DFT results

IrLu₅LaTe₂ (Amm2) | optPBE-vdW | formation energy: -0.76 eV atom⁻¹
ordered In₀.₁₂₅Ga₀.₈₇₅P₀.₇₅As₀.₂₅ (Cm) | rVV10 (remark: doubtful: it includes the strain energy of another functional's geometry) | formation energy: -0.34 eV atom⁻¹
GaSiO₃ (P3̄1m) | r2SCAN | formation energy: -2.49 eV atom⁻¹
Pt₃W (Pmmn) | AM05 (remark: doubtful: it includes the strain energy of another functional's geometry) | formation energy: -0.30 eV atom⁻¹
SrTeO4 (P2/c) | PBEsol | formation energy: -1.80 eV atom⁻¹
Co₂FeGe₂ (Pmma) | PBEsol | formation energy: -0.22 eV atom⁻¹
CuAg₂Co₂ (R3m) | SevenNet-l3i5 (machine-learned potential) | formation energy: 0.34 eV atom⁻¹
Y4Al3Zn3 (Amm2) | r2SCAN+SOC (remark: doubtful: it includes the strain energy of another functional's geometry) | formation energy: -0.48 eV atom⁻¹
CuRh₅ (P4/mmm) | r2SCAN+rVV10+SOC | formation energy: 0.04 eV atom⁻¹
Al₇Ag₅Sr (Imm2) | PET-MAD-S 1.6 (machine-learned potential) | formation energy: -0.15 eV atom⁻¹
AlWTa₂ (P4/mmm) | HSE06 (remark: doubtful: it includes the strain energy of another functional's geometry) | formation energy: -0.17 eV atom⁻¹
ZrNi2Cu (I4/mmm) | r2SCAN | formation energy: -0.30 eV atom⁻¹
GdRuO4 (P21/c) | PBEsol (remark: not the ground state) | formation energy: -2.08 eV atom⁻¹
Ta3W3Si2Ge (P-62m) | AM05 (remark: doubtful: it includes the strain energy of another functional's geometry) | formation energy: -0.34 eV atom⁻¹
InMn₈ (I4/mmm) | PBEsol | formation energy: 0.12 eV atom⁻¹
Co₇Nb₅Ta (R3m) | rVV10 (remark: doubtful: it includes the strain energy of another functional's geometry) | formation energy: -0.19 eV atom⁻¹
Sn₅Co₂Lu₂La₂ (Cm) | r2SCAN | formation energy: -0.53 eV atom⁻¹
VZr₃S₈ (R3̄m) | r2SCAN+rVV10 | formation energy: -1.62 eV atom⁻¹
AgW₇ (Cmmm) | r2SCAN | formation energy: 0.18 eV atom⁻¹
FeAl3 (P42/mnm) | r2SCAN-L (remark: doubtful: it includes the strain energy of another functional's geometry) | formation energy: -0.30 eV atom⁻¹ [measured: FeAl3 (C2/m): formation enthalpy = -25 kcal/mol (298 K)]
Ti3Ru2Cu (P4/mmm) | PBEsol | formation energy: -0.52 eV atom⁻¹
Sc₂MgBr₆ (C2/m), atomically thin sheet, 1 layer thick | HSE06+D3(BJ) (remark: doubtful: it includes the strain energy of another functional's geometry) | formation energy: -1.77 eV atom⁻¹
AlAg₆ (C2/m) | r2SCAN+D3(BJ)-ATM | formation energy: -0.02 eV atom⁻¹
Ag2Au2GeSb3 (P4/mmm) | PBEsol | formation energy: 0.11 eV atom⁻¹